DFT results

gaseous HfMeF3, name: trifluoro(methyl)hafnium by ωB97X-D3(BJ) → zero point energy (ZPE) 1.101 eV, lowest harmonic vibrational frequency 70 cm⁻¹, highest harmonic frequency 3122 cm⁻¹
near-interface Si dangling bond with three Si neighbours in Hf0.5Zr0.5O2/SiO2/Si(001), 0.7 Å into the Si from interface 4, the lower (001) face of Si against SiO2 by HSE06 (remark: one site in one model; one charge is only metastable; this method failed its lab check) → vertical transition level relative to the Si valence band maximum, q = +1 → 0 0.27 eV, ionic relaxation energy in charge state 0 after a vertical transition from charge state +1 0.35 eV, offset ΔQ of the potential energy minima in the configuration coordinate diagram, +1/0 2.9 amu^½ Å
InGaZnO4 in the amorphous phase, Zn atom (neighbours O at 1.87, 1.91, 1.94 and 2.09 Å; nearest metal Zn at 3.07 Å; 3.91 Å from the defect) at interstitial H (charge 0; as H on metal; nearest metals Zn at 1.7 Å, Ga at 2.4 Å, In at 2.7 Å, Zn at 2.8 Å and Ga at 2.9 Å) by LAK on r²SCAN geometries (remark: a learned potential made the glass; the structure isn't a minimum in HSE06; this form is never the stable one in HSE06) → s-orbital spin population in the atom's PAW sphere -0.001 electrons, p-orbital spin population in the atom's PAW sphere 0.003 electrons, atomic d spin population ρd within the PAW radius 0.010 electrons
Si(NH2)2F-NHSiH3 + H3O⁺ acid hydrolysis reaction in water (Si–N cleavage, silicon nitride cluster model), 3 further explicit waters, etchant at 1 mol/L, associative path by ωB97M-V/C-PCM//B3LYP-D4 (remark: this method missed its lab check; probably overstates the barrier, as another protonated group would leave first; ωB97M-V's Si-N barriers are far below those from measured etch rates) → effective activation Gibbs energy at 25 °C (maximum rise above the lowest preceding minimum, reactants included) 41.3 kJ mol⁻¹, log10 of the Eyring rate constant per bond (s⁻¹) at 25 °C and 1 M etchant 5.6
amorphous indium zinc oxide with an atomic In:Zn ratio of 1:3, O atom (bonded to 4 Zn at 1.87 to 2.40 Å), defect-free, quenched sample 4 by r2SCAN (remark: such values missed their lab check; a learned potential made the glass; the sign means little, as η is near 1) → C_Q(¹⁷O) -2.65 MHz, quadrupole asymmetry parameter η 0.91
zircon-type HfO4Si, vacancy on the O sublattice, charge -1, spin 1/2, about Cs symmetry, nucleus: O with 1 Si at 1.63 Å and 2 Hf at 2.11 to 2.22 Å, 2.22 Å from the atom with the most spin by HSE06 (remark: this charge is never the stable one) → ¹⁷O isotropic hyperfine coupling constant -10.9 MHz, electron–nuclear dipolar coupling constant T for ¹⁷O (A∥ = A_iso + 2T) -2.41 MHz, ¹⁷O nuclear quadrupole coupling e²Qq/h -3.41 MHz, η 0.58, net spin within the atom's Voronoi cell 0.061 electrons, s-orbital spin population in the atom's PAW sphere 0.001 electrons
thallium-doped SiGe (F-43m) with a dopant concentration of 7.3×10²⁰ atoms/cm³ (3.12% of the germanium replaced), ordered alloy, periodic array of neutral dopants, at the undoped r2SCAN lattice, no spin-orbit coupling by HSE06 on r²SCAN geometries (remark: not checked against measurements) → Fermi level depth below the valence band maximum (undoped host, rigid-band approximation, same hole concentration) 0.291 eV, D(EF) for rigid bands of the pure host at matched hole density 4e+21 per eV per cm³
Au vacancy on Al-terminated P21/m AuAl(001), ideal cut, lowest-energy termination, cell with β = 92° by RPBE + transition-state theory with r²SCAN vibrations (remark: the same calculation in r2SCAN missed its lab check on pure metals' adatoms; its lowest form is Au vacancy plus Al on Au's site plus Au on Al's site; a lower path may exist; may depend on the cell's size; may not be converged with the cell's size; this ideal face wouldn't be stable in equilibrium) → log₁₀(D⊥ / cm² s⁻¹) of the defect at 300 °C, perpendicular to [010] -10.7
the gas-phase reaction Sc(MeCp)3 + NH3 → Sc(MeCp)2(NH2) + MeCpH by ωB97M(2)//PBE0-D3(BJ) (remark: not checked against measurements) → reaction enthalpy ΔHr at T = 298 K 20.3 kJ mol⁻¹
the gas-phase dissociative ionization e⁻ + Ir(SiH3) → Ir + SiH3⁺ + 2 e⁻ by CCSD(T)//ωB97X-D3(BJ) (remark: not checked against measurements) → 0 K thermochemical limit for the reaction 11.18 eV
gaseous Mo(NtBu)Cl2, name: (tert-butylimido)dichloromolybdenum by PBE0-D3(BJ)//ωB97X-D3(BJ) (remark: not checked against measurements; a ground state's spin is unsure) → EA (adiabatic) 1.36 eV, vertical detachment energy (VDE) of the anion 1.40 eV
Al7N8Sc (#8), W-for-Sc substitution, an ordered alloy by HSE06 → nearest-neighbor W-N distance (charge state 0) 1.98 Å, distance of the W atom from the lattice site, charge 0 0.25 Å, nearest-neighbor W-N distance (charge state -1) 2.03 Å, distance of the W atom from the lattice site, charge -1 0.48 Å, nearest-neighbor W-N distance (charge state -2) 2.10 Å, distance of the W atom from the lattice site, charge -2 0.33 Å
gaseous MoBr2(CO)⁺, quartet, cation of: dibromo(carbonyl)molybdenum by ωB97M-V//ωB97X-D3(BJ) (remark: the doublet is spin-contaminated, so the true gap may differ much) → doublet–quartet electronic energy gap (ED − EQ) 0.34 eV
ionizing collision of an electron with a free ReO2Cl3 molecule producing ReO2Cl2 + Cl⁺ + 2e by ωB97M-V//ωB97X-D3(BJ) (remark: not checked against measurements) → 0 K thermochemical limit for the reaction 14.78 eV
the gas-phase dissociative electron attachment e⁻ + Pt(CO)3(PH3) → Pt(CO)3⁻ + PH3 by ωB97M-V//ωB97X-D3(BJ) (remark: not checked against measurements) → 0 K thermochemical limit for the reaction -0.47 eV
wurtzite AlN with Mg on 25% of the cation sites and Ta on 12.5% of the cation sites, stress-free, one quasi-random Al30Mg12Ta6N48 cell by LDA (remark: not checked against measurements) → a-axis length 3.201 Å, unit-cell parameter c 5.003 Å
shorted SrRuO3(001)/PbTiO3(001)/SrRuO3(001) MFM stack (tetragonal P4mm ferroelectric, RuO2 electrode termination), 17 cation planes thick, ending in PbO, cubic perovskite SrRuO3 strained to fit the film, abrupt single-domain model, with Ba in place of all the outermost cations at its top interface, at the bottom electrode by r²SCAN+rVV10 (remark: this method missed its lab check; carriers spilled into the film in r2SCAN+rVV10, so barriers and fields reflect a pinned band edge, not the interface; sensitive to spin; a band edge is near the Fermi level in r2SCAN+rVV10, so carriers may spill into the film; includes any change in the interface's bonding) → electron barrier change ΔΦn upon polarization switching (away from the electrode minus toward it) 1.02 eV, thick-film-scaled change in the interfacial barrier EC − EF on ferroelectric switching (P away from minus toward the electrode) 1.81 eV, effective screening length of the electrodes 0.087 Å
amorphous In-Ga-Zn oxide (In:Ga:Zn = 1:2:1), O atom (neighbours Ga at 1.86 Å (which has 4 O), Ga at 1.88 Å (4 O), Zn at 2.11 Å (4 O); 2.43 Å from the defect) at interstitial H (charge 0; as H on metal; nearest metals Zn at 1.8 Å, Ga at 2.5 Å, Ga at 2.9 Å, Ga at 3.0 Å and Ga at 3.1 Å) by LAK on r²SCAN geometries (remark: a learned potential made the glass; this form is never the stable one in HSE06) → s-orbital spin population in the atom's PAW sphere 0.005 electrons, p-orbital spin population in the atom's PAW sphere 0.067 electrons
amorphous In-Ga-Zn oxide (In:Ga:Zn = 3:1:2), Zn atom (bonded to 4 O; 2.90 Å from the defect) at interstitial H (charge -1; as H on metal; nearest metals Zn at 1.7 Å, In at 2.0 Å, Ga at 2.9 Å, Zn at 2.9 Å and Zn at 3.2 Å) by r2SCAN (remark: not checked against measurements; a learned potential made the glass; usually not the lowest form at this charge; without the cell's charged background, about 0.2 eV higher per unit of positive charge; with the core hole its sign may differ) → Zn 1s binding energy shift in the initial-state approximation, relative to the Zn mean in the pristine film 0.12 eV, initial-state Zn 1s core-level shift (CLS) from the same atom's binding energy in the pristine structure 0.03 eV
gas-phase reaction AlMe2Cl + NH3 → AlMe2(NH2) + HCl by PBE0-D3(BJ) (remark: not checked against measurements) → reaction enthalpy ΔHr at T = 298 K 74.7 kJ mol⁻¹, ΔrS(298 K, 1 bar) -12 J/(mol K)
clean copper (111) surface, reaction C2H3O2* + NH3 → AcOH + NH2* at a full inhibitor layer of acetic acid (bound by AcOH → C2H3O2* + ½ H2; 6.7 per nm²), 1.48 nm² cell by optB88-vdW//r²SCAN+rVV10 (remark: r2SCAN+rVV10 missed its lab check on layers' densities and losses) → reaction energy including product desorption, relative to the separated reactants, with the surface annealed 0.73 eV
In2O3 in the amorphous phase, metal with a share of the trapped electrons at an O vacancy (charge 0) by HSE06 ΔSCF on r²SCAN geometries (remark: not checked against measurements; a learned potential made the glass; most sites may ionize in a larger cell; some sites aren't minima in HSE06; some sites include a lasting rearrangement of the glass) → site-averaged In 3d CLS (21 In sites, site BE minus mean In BE in the defect-free film) -0.33 eV, In 3d binding energy minus its mean value in the defect-free film (minimum over 21 In sites) -0.98 eV, highest indium 3d binding-energy shift among the 21 sites occupied by indium, with that element's mean in the defect-free film taken as zero 0.18 eV, dispersion (1 s.d.) of indium 3d core-level shifts among the 21 such sites occupied by indium 0.25 eV, avg. ΔBE(In 3d) (4 sites bonded to 3 O, vs. mean In BE of the defect-free film) -0.53 eV, avg. ΔBE(In 3d) (11 sites bonded to 4 O, vs. mean In BE of the defect-free film) -0.30 eV
P at the Ru(0001)/TiN(111) coincidence interface with N-terminated TiN, one solute atom per 1.01 nm², matched at 16:13 surface cells, rotated by 13.9°, TiN strained by 0.3% and 0.3% by RPBE (remark: the same calculation in r2SCAN missed its lab check; an idealized interface, with no sites tried inside the TiN) → Rice-Wang ΔW_sep per solute, solute retained on the cleaved TiN surface (< 0 embrittling) -1.02 eV
otherwise H-covered Si(001)-2×1 with rebonded SB steps, reaction PCl3(g) → PCl2* + Cl* (dissociative adsorption) at two neighbouring rebonded atoms at a step's foot (bare Si and bare Si), 4.73 nm² cell by rev-vdW-DF2//r²SCAN+rVV10 (remark: not checked against measurements) → adsorption energy of the reactant before it reacts (negative values mean binding) -1.67 eV, reaction energy from separated reactants to product -3.35 eV
an isolated pair of neutral Ga atoms, lowest electronic state found, relative to the separate atoms by scalar-relativistic ωB97M-V (remark: not checked against measurements) → interaction energy ΔE_int at 0.6 Å 836.9 eV, interaction energy ΔE_int at 0.7 Å 484.7 eV, interaction energy ΔE_int at 0.8 Å 292.2 eV, interaction energy ΔE_int at 0.9 Å 172.8 eV, interaction energy ΔE_int at 1 Å 103.2 eV, interaction energy ΔE_int at 1.1 Å 63.47 eV
isolated neutral Cl–Rh diatomic system, lowest electronic state found, relative to the separate atoms by scalar-relativistic CCSD(T) (remark: not checked against measurements) → interaction energy ΔE_int at 0.7 Å 481.9 eV, interaction energy ΔE_int at 0.8 Å 290.9 eV, interaction energy ΔE_int at 0.9 Å 173.0 eV, interaction energy ΔE_int at 1 Å 104.6 eV, interaction energy ΔE_int at 1.1 Å 64.10 eV, interaction energy ΔE_int at 1.2 Å 39.25 eV
O2CH⁻ + HfCl3 fragmentation channel in DEA to gaseous HfCl3(O2CH) by r²SCAN-D4//ωB97X-D3(BJ) (remark: not checked against measurements) → 0 K thermochemical limit for the reaction 2.12 eV
gaseous ZnMe(StBu)⁺, doublet, cation of: (tert-butanethiolato)(methyl)zinc by ωB97X-D3(BJ) → Hirshfeld charge on Zn 0.56 e, sum of Hirshfeld atomic charges over the CH3 ligand -0.09 e, Hirshfeld charge on the tert-butanethiolato ligand 0.53 e, unpaired spin population on zinc from Hirshfeld analysis 0.04, Hirshfeld spin population on CH₃ 0.00, Hirshfeld spin population on the tert-butanethiolato ligand 0.97
tetragonal C2La (#139), r2SCAN structure by r²SCAN+SOC + Boltzmann transport with a constant mean free path (remark: the same calculation in r2SCAN missed its lab check) → Hall carrier concentration nH at 295 K (from the magnitude of the mean RH) 2.29 ×10²² cm⁻³, Hall mobility at 295 K divided by the mean free path in nm 2.15 cm² V⁻¹ s⁻¹
CdS (#186), I2-type BSF on (0001), under 2% tensile biaxial strain in the plane by LDA on r²SCAN geometries (remark: not checked against measurements) → planar fault energy 8.8 mJ/m²
N occupying the oxygen site in amorphous 1:1:2 In-Ga-Zn oxide, at an O site originally bonded to Zn at 1.93 Å, Zn at 2.01 Å, In at 2.08 Å, Zn at 2.11 Å by HISS (remark: a learned potential made the glass; not checked against measurements, and a related check on crystals missed; a single hole may be bound too weakly; one site in one model) → U_eff 0.66 eV
clean TiN(100) slab, N atom (bonded to N) of intact adsorbed N2, coverage 0.86 per nm² by RPBE ΔSCF on r²SCAN+rVV10 geometries (remark: its lab check passed, but had no case like this) → N 1s core-electron binding energy (CEBE) from EF on a scale anchored to one measured line 399.40 eV, binding energy offset of the nitrogen 1s photoemission peak from the substrate's own peak 2.18 eV